Formula & Symmetry & System & Method & Result \\
\hline
monoclinic indium gallium zinc oxide (InGaZnO₄) & P2/m & Nb(Ga) center, row-ordered Ga/Zn, charge state +2 & r²SCAN & Bader charge of Zn (mean over 4 atoms 3.4 Å from the defect's centre) 1.34 e; Bader charge of In (one atom 3.7 Å from the defect's centre) 1.95 e \\
wurtzite zinc monoxide & P6₃mc & Ge(Zn) center, charge +2, atom: Zn with 4 O at 1.93 to 2.11 Å, 3.3 Å from the defect & r²SCAN & Bader charge of Zn (ground state) 1.28 e; change in the Bader charge of Zn (from the perfect crystal) 0.01 e \\